First-principles data

Zr2Cu4Ga in R-3m, rhombohedral was studied in r²SCAN, where its volume equals 15.3 Å³ per atom.